| crystal | space group | case | functional | intraband plasma energy ħω_p [eV] |
|---|---|---|---|---|
| Ge2SbTe4 | C2/m | - | r²SCAN+rVV10, from the optical spectrum | 3.02 |
| MnNiP | Pnma | - | r²SCAN, from the optical spectrum | 3.05 |
| Sc2AsS | R-3m | wavelength: 633, thickness: 10 | r²SCAN, from the optical spectrum | 4.93 |
| La7Ir5 | C2/m | - | r²SCAN, from the optical spectrum | 2.88 |
| HfBe2 | P6/mmm | wavelength: 555, thickness: 200 | PBEsol, from the optical spectrum | 5.20 |
| HfTi3N4 | Cmmm | - | r²SCAN, from the optical spectrum | 6.98 |
| MoRu3 | P-6m2 | - | r²SCAN, from the optical spectrum | 7.11 |
| Tb2Mg | I4/mmm | - | r²SCAN, from the optical spectrum | 2.88 |
| HfNbSn | I4/mmm | - | r²SCAN+rVV10, from the optical spectrum | 3.82 |
| ScNb3C4 | Cmmm | - | r²SCAN, from the optical spectrum | 5.16 |
| Ti4GaC2 | P6_3/mmc | - | r²SCAN+rVV10, from the optical spectrum | 2.85 |
| Cr3Si-type Ti3Hg | - | - | r²SCAN, from the optical spectrum | 2.25 |
| ScTiNi2Sn2 | R3m | - | r²SCAN+rVV10, from the optical spectrum | 2.58 |
| Sc4Ir3 | R-3m | - | r²SCAN+D4, from the optical spectrum | 3.70 |
| Ca6Bi3O | Cmc2_1 | - | r²SCAN+rVV10, from the optical spectrum | 1.64 |
| Ti2CdC | P63/mmc | wavelength: 555, thickness: 200 | PBEsol, from the optical spectrum | 4.07 |
| TiPtZn2 | Fm-3m | wavelength: 300, thickness: 10 | PBEsol, from the optical spectrum | 2.77 |
| Ti2Ni2Sn | P4_2/mnm | - | r²SCAN+rVV10, from the optical spectrum | 1.95 |
| Fe7Co | Im-3m | wavelength: 633, thickness: 10 | r²SCAN, from the optical spectrum | 6.21 |
| SrNi2Ge | P6_3/mmc | - | r²SCAN+rVV10, from the optical spectrum | 5.38 |
| Y2Te | I4/mmm | - | r²SCAN+rVV10, from the optical spectrum | 3.01 |
| SrLaZn10 | Pmmm | - | r²SCAN, from the optical spectrum | 4.71 |
| Pd7Se4 | P2_12_12 | - | r²SCAN, from the optical spectrum | 2.29 |
| Ti6SnSb | Pm-3 | wavelength: 633, thickness: 10 | PBEsol, from the optical spectrum | 3.50 |
| BaPd2Sn | Pmmn | - | r²SCAN, from the optical spectrum | 4.15 |
| ZrTa5C5 | C2/m | - | r²SCAN, from the optical spectrum | 3.92 |
| Zr4SiC3 | Cmcm | - | r²SCAN, from the optical spectrum | 2.43 |
| Ti2Nb3Mo4 | P-3m1 | - | r²SCAN, from the optical spectrum | 5.08 |
| RaZnBi2 | I4/mmm | - | r²SCAN+rVV10, from the optical spectrum | 3.75 |
| Sb4PSe7 | P-3m1 | - | r²SCAN, from the optical spectrum | 2.23 |
| oxyvanite (V3O5) | - | - | r²SCAN, from the optical spectrum | 1.32 |
| Co5Al4Si | P4/mmm | - | r²SCAN, from the optical spectrum | 4.21 |